First-principles data

Within PBE0@PBE, a nanosheet of Hf3S4Se2 (space group C2/m) (thickness 1 layer) is found to have an E_vac − E_VBM of 6.66 eV.
Within GGA-PBE, the (100) face of TiCuAl2 (space group Pmn2_1) (t_film = 4.1 Å) (remark: doubtful: it includes the strain energy of another functional's geometry) is found to have a γ_surf of 1.46 J m⁻².
Si4GeC3 (space group P-43m) was studied in r²SCAN, where its electronic DOS in a window of about ±0.4 eV centered on the Fermi energy equals 0.100 states/eV per atom.
A nanosheet of ordered Hf0.5Zr0.5PI0.5Cl0.5 was studied in GGA-PBEsol, where its mean nearest-neighbour distance equals 2.598 Å, its z_max − z_min of the atomic positions equals 3.666 Å, its a-axis lattice constant equals 7.518 Å, its unit cell dimension b equals 7.670 Å, its Cl–neighbour distance averaged over the 3 closest atoms equals 2.708 Å and its I–neighbour distance averaged over the 3 closest atoms equals 3.025 Å.
Within GGA-PBEsol, a neutral N monovacancy in wurtzite GaN (space group P6_3mc) (36-atom simulation cell, Ga-rich chemical potentials) is found to have an E_form of 2.74 eV.
Within GGA-PBEsol, the (11-20) face of ordered In0.2Al0.8P (space group R3m) (t_film = 7.8 Å) is found to have a γ_surf of 0.87 J m⁻².
The (110) face of alpha-Sn (space group Fd-3m) (H-terminated 11.7 Å slab) was studied in rVV10, where its electron affinity (EA) equals 4.61 eV.
ordered Na3OBr0.5Cl0.5 (space group Fm-3m) was studied in PET-MAD-S 1.6 (machine-learned potential) (remark: doubtful: the cell and its end members may not have kept one structure), where its energy of mixing ΔE_mix (reference states: Na3OCl and Na3OBr, both in space group Pm-3m) equals 1.178 meV per atom.
WP (space group P-6m2) was studied in GGA-PBE, where its electronic DOS in a window of about ±0.2 eV centered on the Fermi energy equals 0.372 states/eV per atom and its average Fermi velocity equals 6.961 10⁵ m/s.
Within GGA-PBEsol, the (010) face of MnFeP2 (space group Pmn2_1) (t_film = 15.5 Å) is found to have a work function Φ of 4.93 eV.
The (110) surface of Nb (space group Im-3m) (13.9 Å film) was studied in GGA-PBEsol, where its γ_surf equals 2.32 J m⁻². Measurements on Nb (Im-3m) find a mean surface energy of 2.1 J/m² (high temperature, printed temperature unit doubtful).
WMoS3Se (space group Pm) was studied in PBE+D3(BJ), where its average volume per atom equals 17.9 A^3/atom.
A Cu dopant on a Be site in B2 BeCo (1 of 16 replaced) was studied in r²SCAN, where its substitution energy E_sub equals 1.73 eV.
FeCoSi4 (space group R-3m) was studied in SevenNet-l3i5 (machine-learned potential), where its average volume per atom equals 12.9 A^3/atom.
Within DFT-LDA, In5GaAs6 (space group Pm) is found to have a density of 5.697 g cm⁻³, a mean nearest-neighbour distance of 2.551 Å, an a-axis lattice constant of 7.311 Å, a unit cell dimension b of 4.216 Å, a cell length c of 10.34 Å and a conventional unit cell angle β of 90.05 °.
A neutral Mg-on-Li antisite defect in LiMgAs (space group F-43m) (relative to the pure elements, supercell of 48 atoms) was studied in PET-OMat-S+D3(BJ) (machine-learned potential), where its E_form equals 0.55 eV.